First-principles data

vdW-DF-cx run on AgNiAsCl [R3m, #160], under biaxial strain of -0.75% in the (0001) plane finished: density of states within about 0.2 eV of the Fermi level = 0.663 states/eV per atom, mean Fermi velocity = 2.860 10⁵ m/s, energy relative to the unstrained cell = 0.416 meV/atom, mean in-plane stress, positive in tension = -0.760 GPa
MACE-MPA-0+D3(BJ) (machine-learned potential) run on AgAl5Se8 [F-43m, #216], -4.5% biaxial strain in (001), no Poisson relaxation finished: energy relative to the unstrained cell = 49.13 meV/atom, mean in-plane stress, positive in tension = -9.044 GPa
Tersoff (force field) run on ordered Si0.5Ge0.5 [Cm, #8], under biaxial strain of -0.8% in the (010) plane finished: volume = 21.0 Å³/atom
PBEsol run on geversite (platinum diantimonide) finished: Poisson's ratio (Hill average) = 0.283, longitudinal speed of sound in a polycrystal = 4.341 km/s, transverse speed of sound in a polycrystal = 2.389 km/s, elastic Debye temperature = 281.0 K; vs measured: Debye temperature = 330 K (pyrite, single crystal, 0 K, calorimetric, approximate)